First-principles data

[PET-OMat-S (machine-learned potential)] In₅P₂As₃ in I-4m2, ε_biax = +1.6% in the (110) plane, all other strains zero: E_strain = 5.005 meV atom⁻¹, mean in-plane stress σ_∥ (positive = tensile) = 1.704 GPa
[SevenNet-0+D3(BJ) (machine-learned potential)] AlGaCu₂S₄ in I-4, uniaxially strained by +3% along [110], zero transverse strain: E_strain = 6.226 meV atom⁻¹, axial stress under uniaxial loading (tensile positive) = 3.619 GPa
[rigid-ion Morse (force field)] TiAl₂MnO₆ in R3, -1% biaxial strain parallel to (0001) (remark: not the ground state): E_strain = 2.808 meV atom⁻¹, mean in-plane stress σ_∥ (positive = tensile) = -4.715 GPa
[PET-OMat-S (machine-learned potential)] Mo₄Ti₅ in P-3m1, +2.4% biaxial strain parallel to (10-10): E_strain = 3.996 meV atom⁻¹, mean in-plane stress σ_∥ (positive = tensile) = 1.419 GPa
[PET-OMat-S (machine-learned potential)] Mo₉Ta₂ in C2/m, sheared by +2.25% between the [001] and [010] axes: E_strain = 2.258 meV atom⁻¹, shear component of the stress tensor = 1.974 GPa
[EAM (force field)] Fe3Al in I4/mmm, -2% biaxial strain in the (001) plane: E_strain = 6.800 meV atom⁻¹, mean in-plane stress σ_∥ (positive = tensile) = -4.344 GPa
[r2SCAN] PbPd₇P₂ in I4/mmm, +2.4% biaxial strain parallel to (001): E_strain = 14.71 meV atom⁻¹, mean in-plane stress σ_∥ (positive = tensile) = 5.765 GPa
[SOGGA] Ga₂Pd₄Mg₃ in P-3m1, +1.2% biaxial strain parallel to (0001) (remark: doubtful): E_strain = 3.370 meV atom⁻¹
[r2SCAN] HfO₂ in P4₂/nmc, -0.8% uniaxial deformation along [110]: E_strain = 1.130 meV atom⁻¹, axial stress under uniaxial loading (tensile positive) = -3.866 GPa
[LDA] Cd₄S₂SeTe in P3m1, -1% uniaxial deformation along [0001]: E_strain = 0.538 meV atom⁻¹, axial stress under uniaxial loading (tensile positive) = -0.624 GPa
[PET-OMat-S (machine-learned potential)] KAgPtF6 in P312, -2% biaxial strain in the (0001) plane: E_strain = 2.467 meV atom⁻¹, mean in-plane stress σ_∥ (positive = tensile) = -1.040 GPa
[Stillinger-Weber (force field)] ZnCd₂SSe₂ in Cmc2₁, +1.2% uniaxial deformation along [100]: E_strain = 0.920 meV atom⁻¹, axial stress under uniaxial loading (tensile positive) = 0.943 GPa
[CHGNet 0.3.0 (machine-learned potential)] Sn₈PtNi₇ in P-3m1, -2.25% uniaxial deformation along [1-100]: E_strain = 0.546 meV atom⁻¹, axial stress under uniaxial loading (tensile positive) = -0.464 GPa
[LDA] Ca2TeF2 in P-3m1, -1% biaxial strain in the (11-20) plane: E_strain = 1.547 meV atom⁻¹, mean in-plane stress σ_∥ (positive = tensile) = -1.260 GPa
[PET-OMat-S (machine-learned potential)] InTi₄As₃ in P6₃/mmc, +2% biaxial strain parallel to (11-20): E_strain = 5.787 meV atom⁻¹, mean in-plane stress σ_∥ (positive = tensile) = 2.503 GPa
[PBEsol] Fe5Pt4Ni in P4/mmm, +1.5% uniaxial strain along [001] (remark: doubtful): E_strain = 2.072 meV atom⁻¹
[r2SCAN] HfTaV2C4 in C2/m, +4.5% uniaxial strain along [100]: E_strain = 30.91 meV atom⁻¹, axial stress under uniaxial loading (tensile positive) = 21.34 GPa
[PET-MAD-S 1.6 (machine-learned potential)] Cu₃Ag in C2/m, -1.2% biaxial strain parallel to (001): E_strain = 1.600 meV atom⁻¹, mean in-plane stress σ_∥ (positive = tensile) = -1.746 GPa
[PBEsol] CaCu3O4 in Cmmm, -0.5% uniaxial strain along [010] (remark: doubtful): E_strain = 0.260 meV atom⁻¹, axial stress under uniaxial loading (tensile positive) = -1.357 GPa
[PET-MAD-S 1.6 (machine-learned potential)] Hf5Al2N3 in R-3m, +1% uniaxial strain along [11-20]: E_strain = 1.164 meV atom⁻¹, axial stress under uniaxial loading (tensile positive) = 2.547 GPa
[PBEsol] PbHfS3 in R-3, +1.5% shear strain between [11-20] and [0001]: E_strain = 0.336 meV atom⁻¹, shear component of the stress tensor = 0.294 GPa
[r2SCAN] In3AlP4 in R-3m, +3% uniaxial strain along [0001], other dimensions held: E_strain = 7.518 meV atom⁻¹, axial stress under uniaxial loading (tensile positive) = 4.042 GPa
[r2SCAN] Sr₄Te₃S in Pm-3m, uniaxially strained by +2% along [001], zero transverse strain: E_strain = 3.530 meV atom⁻¹, axial stress under uniaxial loading (tensile positive) = 1.542 GPa
[rigid-ion Morse (force field)] karrooite (MgTi2O5) in Cmcm, +1.6% biaxial strain in the (010) plane: E_strain = 6.052 meV atom⁻¹, mean in-plane stress σ_∥ (positive = tensile) = 5.095 GPa
[LDA] CuAu-ordered Ga₂PAs, -2% biaxial strain parallel to (001): E_strain = 7.281 meV atom⁻¹, mean in-plane stress σ_∥ (positive = tensile) = -2.846 GPa
[MACE-MPA-0 (machine-learned potential)] PtNi3Ge4 in Pm, +3% uniaxial strain along [010]: E_strain = 2.739 meV atom⁻¹, axial stress under uniaxial loading (tensile positive) = 2.131 GPa
[r²SCAN+D3(BJ)] InGaS3 in Cmc21, +2.4% biaxial strain in the (010) plane: E_strain = 10.63 meV atom⁻¹, mean in-plane stress σ_∥ (positive = tensile) = 3.182 GPa
[MACE-MPA-0 (machine-learned potential)] Ca2Ir2Al in Immm, +0.75% uniaxial strain along [001]: E_strain = 0.411 meV atom⁻¹, axial stress under uniaxial loading (tensile positive) = 0.833 GPa
[PBEsol] A15 Zr3Au in Pm-3n, +3% biaxial strain in the (111) plane, other dimensions held (remark: doubtful): E_strain = 29.71 meV atom⁻¹
[r2SCAN] ZnMgSrF₆ in P312, +1% biaxial strain parallel to (0001): E_strain = 0.776 meV atom⁻¹, mean in-plane stress σ_∥ (positive = tensile) = 1.101 GPa
[LDA] HgAsSb in P3m1, +2% biaxial strain parallel to (0001) (remark: doubtful): E_strain = 4.564 meV atom⁻¹
[PET-OMAD-S+D3(BJ) (machine-learned potential)] wurtz-stannite GaCd₂AgS₄, -1.2% uniaxial deformation along [001]: E_strain = 0.756 meV atom⁻¹, axial stress under uniaxial loading (tensile positive) = -0.898 GPa